{"formula": "missing Si atom near the SiO₂/4H-SiC(1-100) interface", "case": "depth 1.1 Å on the 4H-SiC side of interface 2, 3C+1O coordination", "xc": "r²SCAN", "remark": "one site in one model; the defect moves or rebonds away from this site; includes a wider rearrangement of the stack; its rebonding leaves an atom further out short of a bond; a broken-symmetry spin state; the same calculation in HSE06 missed its lab check", "transition level above valence band of 4H-SiC (0/-2) [eV]": 1.72}